[DFT-r2SCAN] Sr3Pt3Zn8 (Immm): absorption of a small sphere in water (400 to 700 nm) = 25 μm²/μm³, absorption of a small sphere in water (700 to 1350 nm) = 5.7 μm²/μm³
[DFT-r2SCAN] Hf6CO (C2/m): absorption of a small sphere in water (400 to 700 nm) = 16 μm²/μm³, absorption of a small sphere in water (700 to 1350 nm) = 5.4 μm²/μm³
[DFT-r2SCAN] Ag₆InBi (P6̄m2): absorption of a small sphere in water (400 to 700 nm) = 18 μm²/μm³, absorption of a small sphere in water (700 to 1350 nm) = 2.7 μm²/μm³
[DFT-r2SCAN] BaIn6Sn (P4/mmm): absorption of a small sphere in water (400 to 700 nm) = 10 μm²/μm³, absorption of a small sphere in water (700 to 1350 nm) = 3.6 μm²/μm³
[DFT-r2SCAN] NiPd₄Cu₅ (P4/mmm): absorption of a small sphere in water (400 to 700 nm) = 19 μm²/μm³, absorption of a small sphere in water (700 to 1350 nm) = 4.6 μm²/μm³
[DFT-r2SCAN] BaMg₃Ag₂ (C2/m): absorption of a small sphere in water (400 to 700 nm) = 27 μm²/μm³, absorption of a small sphere in water (700 to 1350 nm) = 3.0 μm²/μm³
[DFT-r2SCAN] Ti₈Ta (I4/mmm): absorption of a small sphere in water (400 to 700 nm) = 14 μm²/μm³, absorption of a small sphere in water (700 to 1350 nm) = 5.4 μm²/μm³
[DFT-r2SCAN] Ir₂ZnSn₂ (Immm): absorption of a small sphere in water (400 to 700 nm) = 18 μm²/μm³, absorption of a small sphere in water (700 to 1350 nm) = 7.0 μm²/μm³
[DFT-r2SCAN] Pd₆Ge₂P (P6̄2m): absorption of a small sphere in water (400 to 700 nm) = 16 μm²/μm³, absorption of a small sphere in water (700 to 1350 nm) = 4.5 μm²/μm³
[DFT-r2SCAN] YAuGe (P-62m): absorption of a small sphere in water (400 to 700 nm) = 10 μm²/μm³, absorption of a small sphere in water (700 to 1350 nm) = 3.5 μm²/μm³
[DFT-r2SCAN] Li2Tl (Cmcm): absorption of a small sphere in water (400 to 700 nm) = 20 μm²/μm³, absorption of a small sphere in water (700 to 1350 nm) = 6.6 μm²/μm³
[DFT-r2SCAN] NpZn₃P₃ (P6₃/mmc): absorption of a small sphere in water (400 to 700 nm) = 5.1 μm²/μm³, absorption of a small sphere in water (700 to 1350 nm) = 3.9 μm²/μm³
[DFT-r2SCAN] TiFe₃Co₄ (Pmmm): absorption of a small sphere in water (400 to 700 nm) = 9.7 μm²/μm³, absorption of a small sphere in water (700 to 1350 nm) = 3.9 μm²/μm³
[DFT-r2SCAN] ScCoRu2C (P4/mmm): absorption of a small sphere in water (400 to 700 nm) = 8.8 μm²/μm³, absorption of a small sphere in water (700 to 1350 nm) = 4.3 μm²/μm³
[DFT-r2SCAN] Sr₂Pt₃Ga₄Al (P4̄m2): absorption of a small sphere in water (400 to 700 nm) = 26 μm²/μm³, absorption of a small sphere in water (700 to 1350 nm) = 5.4 μm²/μm³
[DFT-r2SCAN] Li8SrCd4 (I4/mmm): absorption of a small sphere in water (400 to 700 nm) = 42 μm²/μm³, absorption of a small sphere in water (700 to 1350 nm) = 3.8 μm²/μm³